First-principles data

## AlIr2O6 [P4_2/mnm, no. 136]
DFT-r2SCAN results
net spin moment: 0.00 μB/atom